B trapped at a vacancy of Ti in TiAlN2 (I41/amd) was studied in r2SCAN (remark: not checked against measurements; the lone vacancy reconstructs, with one Al atom moved from its own site to a site of Ti), where its log₁₀(N_vac/N_host) for a trapped B fraction of 0.5 at T = 100 °C equals -54.4, its log₁₀(N_vac/N_host) for a trapped B fraction of 0.5 at T = 400 °C equals -30.2 and its log₁₀(N_vac/N_host) for a trapped B fraction of 0.5 at T = 800 °C equals -19.0.
B trapped at a vacancy of Al in niobium trialuminide (I4/mmm) (minimum-energy site among the crystallographically distinct Al positions) was studied in PBEsol on rescaled r²SCAN geometries (remark: not checked against measurements), where its log₁₀(N_vac/N_host) for a trapped B fraction of 0.5 at T = 100 °C equals -29.9, its log₁₀(N_vac/N_host) for a trapped B fraction of 0.5 at T = 400 °C equals -17.3 and its log₁₀(N_vac/N_host) for a trapped B fraction of 0.5 at T = 800 °C equals -11.5.